{"formula": "SrCoTaO5", "sg": "C2/c, #15", "xc": "r2SCAN+U", "average spin moment per Co atom including induced moments [μB]": 4}
{"formula": "Ni2CoSi", "sg": "P21/m, #11", "xc": "r²SCAN", "average spin moment per Co atom including induced moments [μB]": 1.72}
{"formula": "LiAc3Fe2O9", "sg": "P-3m1, #164", "xc": "r²SCAN", "average spin moment per Fe atom including induced moments [μB]": 3.98}
{"formula": "Sr2HfVO6", "sg": "C2/m", "xc": "r2SCAN+U", "average spin moment per V atom including induced moments [μB]": 1}
{"formula": "RbCoFe2Cl8", "sg": "P-1, #2", "xc": "r²SCAN", "average spin moment per Co atom including induced moments [μB]": 2.86, "average spin moment per Fe atom including induced moments [μB]": 4.42}
{"formula": "ZnCrRhO4", "sg": "Imma, #74", "xc": "r2SCAN+U", "average spin moment per Cr atom including induced moments [μB]": 3}
{"formula": "La2AgPtO6", "sg": "C2/m, #12", "xc": "r²SCAN", "average spin moment per Ag atom including induced moments [μB]": 1}
{"formula": "Ba2SrRhO6", "sg": "Fm-3m, #225", "xc": "r²SCAN", "average spin moment per Rh atom including induced moments [μB]": 2.87}
{"formula": "FrCr(CO3)2", "sg": "R-3, #148", "xc": "r2SCAN+U", "average spin moment per Cr atom including induced moments [μB]": 3}
{"formula": "Rb2NaMoCl6", "sg": "Fm-3m, #225", "xc": "r2SCAN+U+rVV10", "average spin moment per Mo atom including induced moments [μB]": 3}
{"formula": "Ba2FeScO5", "sg": "Cmc21", "xc": "r²SCAN", "average spin moment per Fe atom including induced moments [μB]": 4.83}
{"formula": "RbFeF4", "sg": "Pbcm, #57", "xc": "r2SCAN+U", "average spin moment per Fe atom including induced moments [μB]": 5}
{"formula": "Sc2InIrO8", "sg": "Cmmm, #65", "xc": "r²SCAN", "average spin moment per Ir atom including induced moments [μB]": 1.98}
{"formula": "Sr2MgRhO6", "sg": "I4/m, #87", "xc": "r²SCAN", "average spin moment per Rh atom including induced moments [μB]": 2.81}
{"formula": "MnF3", "sg": "C2/c, #15", "xc": "r2SCAN+U", "average spin moment per Mn atom including induced moments [μB]": 4}
{"formula": "KFe3(SeO4)2(OH)6", "sg": "R-3m", "xc": "r2SCAN+U", "average spin moment per Fe atom including induced moments [μB]": 5}
{"formula": "CoCuAs", "sg": "P4/nmm, #129", "xc": "r²SCAN", "average spin moment per Co atom including induced moments [μB]": 0.60}
{"formula": "La2CoCuN", "sg": "P4/mmm", "xc": "r²SCAN", "average spin moment per Co atom including induced moments [μB]": 1.13}
{"formula": "Sm3IrO7", "sg": "Pm, #6", "xc": "r²SCAN", "average spin moment per Ir atom including induced moments [μB]": 2}
{"formula": "SrOsCl6", "sg": "R-3m, #166", "xc": "r2SCAN+rVV10", "average spin moment per Os atom including induced moments [μB]": 2}
{"formula": "AgHf(BO3)2", "sg": "C2/c, #15", "xc": "r²SCAN", "average spin moment per Ag atom including induced moments [μB]": 1}
{"formula": "MgAl2VO6", "sg": "P1", "xc": "r2SCAN+U", "average spin moment per V atom including induced moments [μB]": 1}
{"formula": "SrMnO2Br", "sg": "Cmcm, #63", "xc": "r²SCAN", "average spin moment per Mn atom including induced moments [μB]": 3.94}
{"formula": "EuMnOS", "sg": "P63mc, #186", "xc": "r2SCAN+U", "average spin moment per Eu atom including induced moments [μB]": 6.97, "average spin moment per Mn atom including induced moments [μB]": 4.89}
{"formula": "KLiAgF6", "sg": "C2, #5", "xc": "r²SCAN", "average spin moment per Ag atom including induced moments [μB]": 1}
{"formula": "SmCrTeO6", "sg": "P-31c, #163", "xc": "r2SCAN+U", "average spin moment per Cr atom including induced moments [μB]": 3}
{"formula": "C2H6MnO6P2", "sg": "P-1", "xc": "r2SCAN+rVV10", "average spin moment per Mn atom including induced moments [μB]": 5}
{"formula": "Na2CuO2", "sg": "Immm, #71", "xc": "r2SCAN+U", "average spin moment per Cu atom including induced moments [μB]": 1}
{"formula": "Rb2Co(H2P2O7)2·2H2O", "sg": "P-1, #2", "xc": "r2SCAN+U", "average spin moment per Co atom including induced moments [μB]": 3}
{"formula": "EuPtSi", "sg": "P213, #198", "xc": "r2SCAN+U", "average spin moment per Eu atom including induced moments [μB]": 7.03}
{"formula": "Cs4Bi2MnCl12", "sg": "R-3m, #166", "xc": "r2SCAN+U+rVV10", "average spin moment per Mn atom including induced moments [μB]": 5}
{"formula": "Cs2GdYS4", "sg": "P-3m1, #164", "xc": "r2SCAN+rVV10", "average spin moment per Gd atom including induced moments [μB]": 7}